First-principles data

PBEsol+SOC run on akimotoite (MgSiO3) (space group R-3), Y substituting for Mg, 1 in 8 finished: total spin moment m_s of the cell = 0.925 μB, largest on-site spin moment = 0.499 μB, largest orbital moment magnitude on any atom = 0.073 μB
DFT-PBEsol run on Mg2NiO4 (space group Imma), Au substituting for Ni, 1 in 8 (remark: doubtful: the moment doesn't fit the electron count, so bands are partly filled on this k-mesh) finished: total spin moment m_s of the cell = 0.842 μB, largest on-site spin moment = 0.205 μB
DFT-PBEsol run on In2GaAl3P6 (space group P3m1), point defect Vac_Al[0] (site 2 of 3), 36-atom cell (remark: doubtful) finished: total spin moment m_s of the cell = 0.155 μB, largest on-site spin moment = 0.020 μB
DFT-HSE06 run on Li3IrO4 (space group P-1), point defect Vac_O[0] (next to 1 Ir and 5 Li), 32-atom cell (remark: doubtful) finished: total spin moment m_s of the cell = 0.497 μB, largest on-site spin moment = 1.184 μB